DFT results

At the r²SCAN level, CO5Sm2 (space group C2/c, no. 15) shows an optical permittivity ε_opt of 3.56, a lowest optical phonon frequency at Γ of 51 cm-1 and a max. Gamma-point phonon frequency (incl. LO/TO splitting) of 1592 cm-1. At the r²SCAN level, the (001) surface of Ag23PbHgO4(PO4)7 (space group P1) (remark: perhaps lowered by a distortion) shows a specific surface energy of 0.53 J/m^2. According to r2SCAN+rVV10, PoTe5Y4 (space group F222, no. 22) has an atomic volume of 35.0 Å^3/atom. At the r²SCAN level, Ga3O12V2Y3 (space group Ia-3d, no. 230) shows an atomic volume of 11.7 Å^3/atom. According to r²SCAN, AsFeMn (space group P-62m, no. 189) has a shear modulus of elasticity of 48 GPa and an elastic modulus (E) of 121 GPa. At the r2SCAN+rVV10 level, beta-MgCl2 (space group P-3m1) shows a heat of formation of -2.23 eV atom⁻¹. In the lab, MgCl2 (R-3m) shows a formation enthalpy of -641.83 kJ/mol (298 K). At the RPBE level, the 9R-BaO3Ru(10-11) surface shows a ΔE_H (RPBE) of -0.62 eV, an adsorption energy of CO calculated with the RPBE functional of -1.76 eV and a RPBE adsorption energy difference ΔE_H − ΔE_CO of 1.14 eV. According to r²SCAN, BeInSiN3 (space group Cc) has a magnetic moment per atom of 0.00 μB per atom.